{"compound": "near-interface Si dangling bond (back bonds: 2 Si, 1 O) in HfSiO4 on Si(001)", "system": "0.7 Å into the Si from interface 1, the upper (001) face of Si against HfSiO4, total charge 0, reaction: Si• + H2O → Si-OH + H", "method": "LC-ωPBE", "remark": "one path at one site in one model; the released atom ends up bonded, not free; not checked against measurements", "final-state energy, EFS, with the bare neutral dangling bond and H2O in the gas phase as the energy zero [eV]": -0.63}